First-principles data

Crystal; Case; Method; Remark; Result
InGaZnO4 in a low-density amorphous state at 5.24 g/cm³; "O atom (bonded to 1 Ga and 3 Zn; 3.05 Å from the defect) at an O vacancy holding one H (charge -1; as H on metal; the missing O was bonded to 1 In, 1 Ga and 1 Zn; nearest metals Ga at 1.5 Å, Zn at 1.7 Å, In at 2.3 Å, Zn at 3.0 Å and Zn at 3.3 Å)"; HSE06 on r²SCAN geometries; "such values missed their lab check; a learned potential made the glass; it may ionize in a larger cell; metals trap two of the electrons, and in HSE06 such forms are almost never as stable as charge +1"; ¹⁷O quadrupole coupling C_Q (eQV_zz/h) 2.82 MHz
indium zinc oxide (amorphous, 1 In per 3 Zn); "O atom (bonded to 1 In and 3 Zn; 2.90 Å from the defect) at an O vacancy with one H 3.4 Å away (charge -1; as H on metal; the missing O was bonded to 4 Zn; the metals nearest to the vacant site are In at 1.8 Å, Zn at 1.9 Å, Zn at 1.9 Å, Zn at 2.7 Å and Zn at 3.1 Å)"; r2SCAN; "such values missed their lab check; a learned potential made the glass; it may ionize in a larger cell; metals trap two of the electrons, and in HSE06 such forms are almost never as stable as charge +1"; "¹⁷O quadrupole coupling C_Q (eQV_zz/h) -2.19 MHz; electric field gradient asymmetry parameter 0.44"
amorphous In-Ga oxide (In:Ga = 1:1); O atom (bonded to 2 In and 2 Ga at 1.85 to 2.50 Å), defect-free, quenched sample 5; LAK on r²SCAN geometries; "such values missed their lab check; a learned potential made the glass"; ¹⁷O quadrupole coupling C_Q (eQV_zz/h) 3.39 MHz
amorphous indium gallium zinc oxide with an atomic ratio of In:Ga:Zn = 2:3:1; O atom (bonded to 1 In, 1 Ga and 1 Zn at 1.87 to 2.14 Å), defect-free, melt-quenched sample 8; r²SCAN with semicore states; "such values missed their lab check; a learned potential made the glass"; ¹⁷O quadrupole coupling C_Q (eQV_zz/h) 3.23 MHz